Calculated properties

TlIBr₄ (C2/c) by r²SCAN+rVV10 → energy above hull 45 meV/atom, cohesive energy 1.99 eV/atom, density 4.55 g/cm³, formation energy with spin-orbit coupling -0.353 eV/atom
CaZnAl (R3̄m) by DFT-r2SCAN → field gradient Vzz (Zn) 1.15 ×10²¹ V/m², field gradient's asymmetry (Zn) 0.71, quadrupole coupling size (Zn) 3.39 MHz, highest NQR line (Zn) 0.941 MHz